DFT results

[r2SCAN+U with independent particles and HSE06's gap] TiV₂O₄ [Fd3̄m], gap: HSE06, wavelength: 589, thickness: 30: absorption coefficient at 589 nm = 0.00 per μm, limiting solar efficiency of a film 30 nm thick = 11.1 %, electronic permittivity by independent particles = 6.14
[r2SCAN+U with independent particles and r2SCAN+U's gap] Sr₃AgCu₂O₆ [Cmcm], gap: own, wavelength: 589, thickness: 50: absorption coefficient at 589 nm = 3.25 per μm, limiting solar efficiency of a film 50 nm thick = 17.0 %, electronic permittivity by independent particles = 7.36
[r2SCAN with independent particles and HSE06's gap] Zn₉Ga₄Te₁₁ [Cm], gap: HSE06, wavelength: 589, thickness: 500: absorption coefficient at 589 nm = 4.17 per μm, limiting solar efficiency of a film 500 nm thick = 17.8 %, electronic permittivity by independent particles = 8.69
[r2SCAN with independent particles and G0W0's gap] aluminium antimonate [Cmm2], gap: G0W0, wavelength: 589, thickness: 500: absorption coefficient at 589 nm = 0.00 per μm, limiting solar efficiency of a film 500 nm thick = 2.3 %, electronic permittivity by independent particles = 3.36